DFT results

formula; space group; system; measured; theory; remark; result
Sn3ZrC4; P-43m, cubic; +1.5% uniaxial strain along [001], other dimensions held; -; GGA-PBEsol; doubtful; hole conductivity effective mass (directional harmonic mean) 0.713 m_0
YAlO3 (yttrium monoaluminate); R32, rhombohedral; at 2 GPa; -; HSE06 hybrid DFT; -; theoretical energy gap 5.97 eV
L10 GaMn; P4/mmm, tetragonal; at 3 GPa; -; r²SCAN+rVV10; -; magnetic moment 1.38 μB per atom
2H-niobium(IV) selenide; P63/mmc, hexagonal; -; bulk modulus = 41 GPa; vdW-DF-C09; -; bulk modulus B_0 49 GPa
Ti2ZrSr3O9; Cmmm, orthorhombic; -0.75% biaxial strain in the (001) plane; -; DFT-LDA; -; theoretical E_g^dir 2.446 eV
Ni3HgCs4F12; Cmmm, orthorhombic; -; -; PBE+U; -; mean atomic volume 16.5 Å³/atom
Li2TiO3; C2/c; -2.4% biaxial strain in the (001) plane; -; GGA-PBE; -; "distance from oxygen to the furthest atom in its first coordination sphere 2.246 angstrom; relative change in the (001) interplanar spacing 0.941 %"
BiAsPI; P3m1, trigonal; -; -; PBE+D3(BJ); -; formation energy from the elements -0.06 eV per atom
Ga6AsN5; P31m; +0.8% biaxial strain in the (0001) plane; -; GFN1-xTB (tight binding); -; "strain energy 1.040 meV/atom; average of the two in-plane principal stresses (tension taken as positive) 1.429 GPa"
rock salt potassium iodide; -; at 8 GPa; KI (Fm-3m) at ambient pressure: band gap = 6.3 eV (direct); HSE06@PBE; -; theoretical E_g^dir 5.739 eV
In5NP2As2; R3m, rhombohedral; -; -; PET-MAD-S 1.6 (machine-learned potential); -; lowest Γ-point phonon frequency excluding acoustic modes (imaginary reported as negative) 34.18 cm⁻¹
rhombohedral Sb; R-3m; -; -; WC; doubtful; electronic density of states near the Fermi level (within about 0.4 eV) 0.164 states/eV per atom
SnTiS4; P-3m1, trigonal; +0.8% biaxial strain in the (0001) plane; -; PET-MAD-S 1.6+D3(BJ) (machine-learned potential); without LO-TO splitting; ω_max(Γ) 379 cm⁻¹
AuNi2Sn; Ama2; -; -; SevenNet-l3i5 (machine-learned potential); -; "isotropic shear modulus μ (Hill approximation) 22.92 GPa; Young's modulus (Voigt–Reuss–Hill average) 64.83 GPa; polycrystalline Poisson's ratio ν (Hill average) 0.414; aggregate compressional wave velocity V_P 3.646 km/s; isotropic aggregate V_S 1.395 km/s; θ_D from the mean sound velocity 189.9 K"
CrTiSb2; P-3m1, trigonal; -; -; AM05; doubtful; "electronic density of states near the Fermi level (within about 0.2 eV) 0.571 states/eV per atom; spin polarization P close to the Fermi level 2.18 %"
Sr2TiNbO6; P4/mmm; -; -; SevenNet-0 (machine-learned potential); -; mean atomic volume 13.0 Å³/atom